Computed values

compound  symmetry  theory  result  experimental value
Os5Sc2B4  No. 55  r²SCAN  density 13.90 g/cm³; energy above competing phases 11 meV/atom; cohesive energy 7.20 eV/atom; states at Fermi level 0.15 per eV per atom  -
V2CrCsO7  No. 13  r2SCAN+U  density 4.52 g/cm³; energy above competing phases 14 meV/atom  -
EuLi2SiS4  No. 121  r²SCAN  density 3.34 g/cm³; energy above competing phases -24 meV/atom; cohesive energy 4.28 eV/atom  -
hexagonal GST-147  No. 164  r2SCAN+D4  density 6.30 g/cm³; energy above competing phases 4 meV/atom  density = 6.503 g/cm³ (trigonal, calculated from lattice parameters)
PtEr3  No. 62  r²SCAN  density 10.97 g/cm³; states at Fermi level 0.92 per eV per atom  -
TaNbMo  Fmm2  r2SCAN+rVV10  density 12.04 g/cm³; energy above competing phases 68 meV/atom; cohesive energy 7.11 eV/atom; states at Fermi level 0.85 per eV per atom  -
Ga6Zn6Ag  No. 71  r²SCAN  density 7.01 g/cm³; energy above competing phases 128 meV/atom; cohesive energy 2.09 eV/atom; states at Fermi level 0.31 per eV per atom  -
HgPd3Hf2  No. 99  r²SCAN  density 13.75 g/cm³; energy above competing phases -43 meV/atom; cohesive energy 4.94 eV/atom; states at Fermi level 0.37 per eV per atom  -
Ga2Mn  No. 123  r2SCAN+rVV10  density 6.69 g/cm³; energy above competing phases 25 meV/atom; cohesive energy 3.34 eV/atom; states at Fermi level 0.49 per eV per atom  -
KSnO2  P-1  r2SCAN+rVV10  density 4.64 g/cm³; energy above competing phases 28 meV/atom; cohesive energy 4.29 eV/atom  -
SnGa3Ni12  No. 229  r²SCAN  density 9.34 g/cm³; energy above competing phases 12 meV/atom; cohesive energy 4.46 eV/atom; states at Fermi level 0.63 per eV per atom  -
SnTiO4  No. 113  r2SCAN+U  density 5.66 g/cm³; energy above competing phases 37 meV/atom  -